Calculated properties

- Fe₃ZrGe₂(102̄) surface in P2₁/m: DFT-r2SCAN surface energy per unit area 1.5 J/m2
- K3AuTe in Pnma, (121) surface: DFT-r2SCAN (remark: perhaps lowered by a distortion) surface energy per unit area 0.2 J/m2
- Nb₃Bi₄LiO₁₄(110) surface in C2/c: r2SCAN+rVV10 surface energy per unit area 0.9 J/m2
- GaCoZr(303̄2) surface in P6̄2m: DFT-r2SCAN surface energy per unit area 2.0 J/m2
- HfTi3O8 in P-1, (-112) surface: DFT-r2SCAN surface energy per unit area 1.1 J/m2
- Mg7Sn in P-6m2, (0001) surface: DFT-r2SCAN surface energy per unit area 0.6 J/m2
- B1 lead monotelluride(100) surface: r2SCAN+rVV10 surface energy per unit area 0.4 J/m2
- HfPbS₃(101) surface in Pnma: r2SCAN+rVV10 surface energy per unit area 0.4 J/m2
- dialuminum triselenide(010) surface in Cc: DFT-r2SCAN surface energy per unit area 0.4 J/m2
- zinc blende magnesium telluride(331) surface: DFT-r2SCAN (remark: may be polar) surface energy per unit area 0.6 J/m2
- ScYSe₃(021) surface in Cmcm: DFT-r2SCAN surface energy per unit area 0.5 J/m2
- Fe₄Mn(013) surface in Fmmm: DFT-r2SCAN surface energy per unit area 2.1 J/m2
- AlSc₂B₆(021) surface in Pbam: DFT-r2SCAN surface energy per unit area 2.6 J/m2
- Ca5In2Sb6 in Pbam, (110) surface: r2SCAN+rVV10 surface energy per unit area 0.7 J/m2
- CaHo2ZrN4 in I-4m2, (100) surface: DFT-r2SCAN surface energy per unit area 1.0 J/m2
- BeLi₂I₄(211) surface in I4̄2m: r2SCAN+rVV10 surface energy per unit area 0.2 J/m2
- Bi₃Te₂Se₂(100) surface in C2/m: r2SCAN+rVV10 surface energy per unit area 0.3 J/m2
- AuSb(0001) surface in P6₃/mmc: DFT-r2SCAN surface energy per unit area 0.3 J/m2
- Hf₃Sc(010) surface in Cmcm: DFT-r2SCAN surface energy per unit area 1.8 J/m2
- ZnNiGeO4 in P4122, (112) surface: r2SCAN+U surface energy per unit area 1.6 J/m2
- Al₂Pt₇Y(001) surface in I4/mmm: r2SCAN+rVV10 surface energy per unit area 2.2 J/m2
- Pb₃Sr₇N₂(010) surface in Pmna: DFT-r2SCAN surface energy per unit area 0.7 J/m2
- TlMgCa(101̄1) surface in P6̄2m: DFT-r2SCAN surface energy per unit area 0.8 J/m2
- Al₂PbTe₄(310) surface in P4/nbm: r2SCAN+rVV10 surface energy per unit area 0.3 J/m2
- Nb6MoRu in I4/mmm, (314) surface: r2SCAN+rVV10 surface energy per unit area 3.1 J/m2
- chalcopyrite ZnSiAs2 in I-42d, (100) surface: DFT-r2SCAN surface energy per unit area 0.9 J/m2
- Co₂Ta₄C(111) surface in Fd3̄m: DFT-r2SCAN surface energy per unit area 2.9 J/m2
- Ti₂Sr₂As₂OF₂(105) surface in I4/mmm: DFT-r2SCAN surface energy per unit area 0.9 J/m2
- SnCdCuAgS₄(001) surface in I4̄: DFT-r2SCAN surface energy per unit area 0.5 J/m2
- MgCs₂S₂(010) surface in Ibam: DFT-r2SCAN surface energy per unit area 0.2 J/m2
- zinc pyroarsenate(110) surface in C2/m: DFT-r2SCAN surface energy per unit area 0.5 J/m2
- Ag2MgSiTe4 in I-4, (110) surface: DFT-r2SCAN surface energy per unit area 0.4 J/m2